1. tetragonal PbTiO3 (space group P4mm): r2SCAN meta-GGA total magnetic moment per atom 0.00 μB per atom
2. magnesium germanium nitride (MgGeN2) (space group I-42d, tetragonal): r2SCAN meta-GGA total magnetic moment per atom 0.00 μB per atom
3. Ca4MnO5 (space group R-3m): r2SCAN meta-GGA total magnetic moment per atom 0.00 μB per atom
4. Ca3ZnO4 (space group Cm): r2SCAN meta-GGA total magnetic moment per atom 0.00 μB per atom
5. Cu3TiO4 (space group P2/m, monoclinic): r2SCAN+U total magnetic moment per atom 0.00 μB per atom
6. distorted 1T-niobium ditelluride: optB86b-vdW total magnetic moment per atom 0.00 μB per atom
7. CaTiGeO5 (space group C2/c): r2SCAN meta-GGA total magnetic moment per atom 0.00 μB per atom
8. Hf2Hg (space group I4/mmm, tetragonal): r2SCAN meta-GGA total magnetic moment per atom 0.00 μB per atom
9. distrontium rhodate (Sr2RhO4) (space group I4/mmm, tetragonal): r2SCAN meta-GGA (remark: the magnetic order is undecided) total magnetic moment per atom 0.15 μB per atom
10. Bi3SbTe6 (space group P21/m): r2SCAN+rVV10 total magnetic moment per atom 0.00 μB per atom
11. Y3AlN (space group Pm-3m): r2SCAN meta-GGA total magnetic moment per atom 0.00 μB per atom
12. NaY2RuO6 (space group P2_1/c, monoclinic): r2SCAN meta-GGA total magnetic moment per atom 0.00 μB per atom